formula  symmetry  functional  largest lasting magnetic moment of any d shell in the paramagnetic regime [μB]  highest instantaneous on-site magnetic moment of the d electrons [μB]  ratio of the quasiparticle effective mass to the band mass
Cr$_3$FeCo$_4$  I4/mmm  PBEsol+DMFT  0.838  2.040  1.620